rev-vdW-DF2 run on parallel-stacked bilayer InSe halfway between the AbbA BccB and AbbA CaaC stackings, under -2% biaxial strain, stacking listed bottom to top, anions in uppercase (remark: not checked against measurements; sensitive to the choice of valence shells) finished: total energy relative to the AbbA BccB-stacked bilayer = 17.28 meV per unit cell, interlayer separation measured between the facing planes of atoms = 3.174 angstrom